Sn3TiSc2Na2O12 in R3, #146 | GGA-PBEsol | ΔE_mix vs. R3 NaScTi2O6 and R3 NaScSn2O6: 3.603 meV per atom